Simulation summary

* clean Nb(110), etch step HCl(g) → Cl (on 3 Nb) + H (on 3 Nb) (HCl breaking its H-Cl bond), surface unit cell of 1.23 nm²: r2SCAN+rVV10 zero-point energy correction to the reaction energy, from separated reactants to product 0.04 eV
* Si(100)-(2×1) passivated with one H per dimer atom (two per dimer), etch step (*Si)2Si(OH)2 + OH(g) → (*Si)Si(OH)3 + *Si• (OH• breaking the Si-Si back bond; once the site has reacted with 1 H2O), surface unit cell of 1.18 nm²: r2SCAN+rVV10 zero-point energy correction to the reaction energy, from separated reactants to product 0.16 eV
* Si(001)-(2×1), bare except at the reaction site, reaction Cl* + H* → HCl(g) (recombinative desorption) at neighbouring atoms of two dimers in one row (Si-Cl and Sn-H), surface cell area 2.36 nm²: r2SCAN+rVV10 (remark: a state with two lone dangling bonds may have a lower, spin-polarized form) ZPE correction to the reaction energy, with separated products as the final state -0.05 eV
* Ge(111) surface covered with adsorbed hydrogen, reaction SnH4(g) + H* → SnH3* + H2(g) (exchange with a surface group; the two bonds swap partners) at a surface Ge atom, surface cell area 1.25 nm²: r2SCAN+rVV10 (remark: other bonds change too; the product isn't quite the equation's) zero-point correction to ΔE_rxn, from the separated reactants to the separated products -0.11 eV
* phosphosilicate glass with one P to eight Si (modelled as Si32P4O74), reaction P-O + HCl → P-Cl + H-O of one molecule with one P-O bond, at one 1.57 Å bond picked as typical, with the attacked P bonded to 4 O, and the leaving O to 1 P and 1 Si at an angle of 122° to the bond: r2SCAN+rVV10 (remark: the glass is a bond-switching model; other bonds change too) ZPE correction to ΔE_rxn (relative to the separated gas molecule and glass) 0.14 eV
* amorphous phase of Zr2Al2O7, reaction Zr-O + HF → Zr-F + H-O of one molecule with one Zr-O bond, site: one bond selected for low TS energy, length: 2.12 Å, attacked Zr neighbours: 6 O, leaving O neighbours: 2 Al + 1 Zr, angles to the bond at O: 108°, 130°: r2SCAN+rVV10 (remark: a learned potential made the glass; other bonds change too; the molecule falls apart with no barrier; the attacked bond doesn't fully break) ZPE correction to ΔE_rxn (relative to the separated gas molecule and glass) 0.13 eV
* bare MgO(100), etch step *MgBr + HBr(g) → *MgBr-Br + H (on 1 O) (HBr splitting its H-Br bond; once the site has reacted with 1 HBr), 1.41 nm² cell: r2SCAN+rVV10 (remark: other bonds change too; the product isn't quite the equation's) ZPE correction to the reaction energy (separated reactants → product) 0.14 eV
* Ru(0001) with a terrace Cl coverage of 1.0 nm⁻², etch step *RuO3 + *Cl → RuO3Cl(g) (the Ru is an adatom, and takes Cl from the terrace), surface unit cell of 1.01 nm²: r2SCAN+rVV10 (remark: the open-shell product is less sure) ZPE correction to ΔEr to the separated products -0.04 eV
* clean Si(001) 2×1, reaction NH3(g) → NH2* + H* (dissociative adsorption; NH2 goes to the Si atom and H to the Ge atom) at neighbouring atoms of two dimers in one row (bare Si and bare Ge), surface cell area 2.36 nm²: r2SCAN+rVV10 (remark: a state with two lone dangling bonds may have a lower, spin-polarized form) zero-point energy correction to the reaction energy from the separated reactants to the product -0.02 eV
* clean (110) surface of In0.5Ga0.5P, reaction Ga(CH3)3(g) → Ga(CH3)2* + CH3* (dissociative adsorption; Ga(CH3)2 goes to the P atom and CH3 to the Ga atom) at two bonded surface atoms (bare Ga and bare P), surface cell area 1.36 nm²: r2SCAN+rVV10 (remark: one random arrangement of the alloy) zero-point energy correction to the reaction energy from the separated reactants to the product 0.07 eV
* a-Si3N4 surface model with 4.3 NH2 sites and 4.3 NH sites per nm², etch step (*N)3Si(NH2) + HF(g) → (*N)3SiF + NH3(g) (HF replacing NH2), surface Si with pre-reaction bonds to N of 1.73, 1.73, 1.79 and 1.79 Å, of which the 1.73 Å one breaks, lateral cell area 1.16 nm²: r2SCAN+rVV10 (remark: its edge-sharing tetrahedra may be unusually reactive; one patch of a glass that a learned potential made; one site of one small amorphous model; the surface is metastable, as it has a lower form) change in zero-point energy from isolated reactants to isolated products 0.04 eV
* α-quartz SiO2(0001) with a geminal silanol density of 9.7 nm⁻², etch step (*O)2SiF(OH) + HF(g) + NH3(g) → (*O)2SiF2 + H2O(g) + NH3(g) (HF replacing OH, with NH3 as the proton's relay), 1.44 nm² supercell: r2SCAN+rVV10 change in zero-point energy from isolated reactants to isolated products 0.00 eV
* bare C54-TiSi2(001), etch step XeF2(g) → 2 F (each on 1 Ti) + Xe (on 1 Ti) (XeF2 breaking its Xe-F bond), surface unit cell of 1.57 nm²: r2SCAN+rVV10 (remark: the surface is metastable, as it has a lower form) zero-point energy correction to the reaction energy, from separated reactants to product 0.01 eV
* amorphous SiCN:H with a hydrogen content of 21 at.% (simulation cell Si46N32C26H28), reaction Si-N + NH3 → Si-NH2 + H-N of one molecule with one Si-N bond, at a single typical bond 1.73 Å long, where the attacked Si has 1 Si–H, 2 Si–N and 1 Si–C bonds and the leaving N has 3 N–Si bonds, the reacting one at 123° and 126° to the others: r2SCAN+rVV10 (remark: the glass is a bond-switching model; other bonds change too; this glass's gap and easiest reactions may be those of defects; the attacked bond doesn't fully break) ZPE correction to ΔE_rxn (relative to the separated gas molecule and glass) 0.20 eV
* AlN(10-10), with one NH2 on each top Al and one H on each top N, reaction N-AlMe(OiPr)* + NH2 → N-AlMe(OCMe2)* + NH3 (hydrogen abstraction by a radical; following N-H* + AlMe2(OiPr) → N-AlMe(OiPr)* + CH4; the grafted Al is bonded to one N and one NH2 of the surface), 0.93 nm² cell: r2SCAN+rVV10 zero-point vibrational energy (ZPVE) correction to the energy of reaction, from separated reactants to separated products 0.03 eV
* amorphous Ta2O5, reaction Ta-O + NH3 → Ta-NH2 + H-O of one molecule with one Ta-O bond, at one 2.04 Å bond picked for a low transition state, with the attacked Ta bonded to 6 O, and the leaving O to 2 Ta at an angle of 159° to the bond: r2SCAN+rVV10 (remark: a learned potential made the glass; other bonds change too; the attacked bond doesn't fully break; includes a lasting rearrangement of the glass) ZPE correction to ΔE_rxn (relative to the separated gas molecule and glass) 0.12 eV
* Y2O3(111) (bixbyite, Ia-3, clean surface), etch step HCl(g) → Cl (on 3 Y) + H (on 1 O) (HCl splitting its H-Cl bond, starting over Y and O), 1.94 nm² supercell: r2SCAN+rVV10 ZPE correction to the reaction energy (separated reactants → product) 0.13 eV
* GaN(10-10), outermost Ga atoms each bonded to one NH2, outermost N atoms each bonded to one H, reaction N-GaMe2* + H → N-GaMe* + CH4 (ligand's removal by a hydrogen atom; following N-H* + GaMe3 → N-GaMe2* + CH4; the grafted Ga is bonded to one N and one NH2 of the surface), surface cell area 0.99 nm²: r2SCAN+rVV10 zero-point correction to ΔE_rxn, from the separated reactants to the separated products 0.22 eV
* clean (110) surface of NiAl, etch step Cl2(g) → 2 Cl (each on 1 Al and 2 Ni) (Cl2 breaking its Cl-Cl bond), surface unit cell of 0.92 nm²: r2SCAN+rVV10 zero-point energy correction to the reaction energy, from separated reactants to product 0.03 eV
* hydroxylated m-ZrO2(001) with 7.5 bridging OH groups per nm², reaction O-H* + Zr(NMe2)4 → O-Zr(NMe2)3* + HNMe2 (first ligand exchange), surface cell area 1.07 nm²: r2SCAN+rVV10 (remark: other bonds change too) zero-point correction to ΔE_rxn, from the separated reactants to the separated products 0.04 eV
* W(110) with a terrace Cl coverage of 3.5 nm⁻², etch step *WCl4 + *Cl → WCl5(g) (the W is an adatom, and takes Cl from the terrace), surface unit cell of 1.13 nm²: r2SCAN+rVV10 (remark: the open-shell product is less sure) ZPE correction to ΔEr to the separated products -0.03 eV
* Ti(0001) with a terrace Cl coverage of 5.1 nm⁻², etch step *TiCl2 + *Cl → TiCl3(g) (the Ti is an adatom, and takes Cl from the terrace), surface unit cell of 1.19 nm²: r2SCAN+rVV10 (remark: r2SCAN+rVV10's magnetism here may be an artefact; the open-shell product is less sure) ZPE correction to ΔEr to the separated products -0.05 eV
* bare rutile SnO2(110), ligand transfer O* + SF4 → O-SF3* + F*, which hands F to a top Sn atom (originally bonded to 5 O), 1.29 nm² cell: r2SCAN+rVV10 (remark: sensitive to the slab's thickness) zero-point energy correction to the reaction energy, from separated reactants to product 0.03 eV
* clean CoSi2(111) surface terminated by a Si-Co-Si trilayer, etch step CCl4(g) → CCl3 (near the surface, with no covalent bond to it) + Cl (on 1 Co and 1 Si) (CCl4 breaking its C-Cl bond), surface unit cell of 1.10 nm²: r2SCAN+rVV10 (remark: the path was followed in a higher electronic state) zero-point energy correction to the reaction energy, from separated reactants to product 0.00 eV
* 4H-SiC(0001):H (1 H per top Si), etch step (*C)SiH3 + H(g) → *C• + SiH4(g) (H• breaking the last Si-C back bond, from the Si side; once the site has reacted with 2 H2), 0.98 nm² supercell: r2SCAN+rVV10 (remark: may include the relief of strain in an etched pit; on the hexagonally stacked one of this polytype's two terraces; other bonds change too) change in zero-point energy from isolated reactants to isolated products 0.09 eV
* InF3(01-12), ligand transfer F* + Sn(acac)2 → acac* + SnF(acac), which hands acac to a top In atom (originally bonded to 6 F), surface unit cell of 1.17 nm²: r2SCAN+rVV10 change in zero-point energy from the separated reactants to the separated products 0.00 eV
* clean Si(001)-2×1, strained by +1.5% in its plane, reaction Ga (adatom) + Si (top layer) → Ga (top layer) + Si (adatom) (an adatom's exchange into the top layer), 2.44 nm² cell: r2SCAN+rVV10 (remark: a bare dimer is flat rather than buckled in some state; on this stretched face a flat dimer may be lower) ΔZPE of reaction 0.00 eV
* hydroxylated monoclinic HfO2(001), with 7.6 bridging OH per nm², etch step *Hf + *OH + HCl(g) + H2O(g) → *Hf-Cl + H2O(g) + H2O(g) (HCl turning OH into H2O, with H2O as the proton's relay), 1.06 nm² cell: r2SCAN+rVV10 change in zero-point energy from the separated reactants to the separated products 0.04 eV
* In2O3 (bixbyite), (111) surface, no adsorbates, ligand transfer O* + SiF4 → O-SiF3* + F*, which hands F to a top In atom (originally bonded to 5 O), surface unit cell of 1.78 nm²: r2SCAN+rVV10 (remark: the ligand ends on another atom) zero-point energy correction to the reaction energy, from separated reactants to product 0.01 eV
* amorphous phase of Hf2Si2O5N2, reaction Hf-O + HF → Hf-F + H-O of one molecule with one Hf-O bond, for cleavage of one 2.02 Å bond selected for a low transition-state energy, where the attacked Hf has 6 O neighbors and the departing O has 2 Hf neighbors, with an Hf–O–Hf angle of 104°: r2SCAN+rVV10 (remark: a learned potential made the glass; other bonds change too; the molecule falls apart with no barrier; the attacked bond doesn't fully break; includes a lasting rearrangement of the glass) ZPE correction to ΔE_rxn (relative to the separated gas molecule and glass) 0.10 eV
* bare Cu2O(111), etch step HCl(g) → Cl (on 1 Cu) + H (on 1 O) (HCl splitting its H-Cl bond, starting over Cu and O), 1.24 nm² cell: r2SCAN+rVV10 (remark: the surface is metastable, as it has a lower form) ZPE correction to the reaction energy (separated reactants → product) 0.14 eV
* otherwise clean Ge(001)-2×1, reaction H* + Cl* → HCl(g) (recombinative desorption) at neighbouring atoms of two dimers in one row (Ge-H and Sn-Cl), 2.56 nm² cell: r2SCAN+rVV10 ZPE correction to the reaction energy, with separated products as the final state -0.05 eV